DFT results

Ru(0001), with a full layer of H in fcc hollows, surface Ru atom (bonded to 2 H and 9 Ru, and to Cl of the adsorbate; level with the adsorbate-free surface's top heavy atom; one of 3 alike) beside reacted Cl2 (split into 2 × Cl (on Ru)), coverage 0.99 per nm² by PBEsol ΔSCF on r2SCAN+rVV10 geometries (remark: other products may be lower) -> Ru 3d5/2 BE (vs. EF, one-point calibration to experiment) 279.87 eV, Ru 3d5/2 CLS relative to the substrate component -0.12 eV